rhombohedral tantalum molybdenum nitride Ta$_{2}$MoN$_{3}$ (R32, rhombohedral), [0001] axis strained uniaxially by -1%; HISS; volume: 10.3 Å³ per atom
hexagonal molybdenum nitride MoN$_{2}$ (P$\bar{6}$m2, hexagonal); PBEsol; volume: 9.3 Å³ per atom